Task: estimate the WC result for ordered Mg₀.₇₅Cd₀.₂₅Te₀.₅S₀.₅ (Cmm2, No. 35) (remark: doubtful: it includes the strain energy of another functional's geometry).
Answer: mixing enthalpy with respect to P-43m Mg₃CdTe₄ and P-43m Mg₃CdS₄ 42.16 meV/atom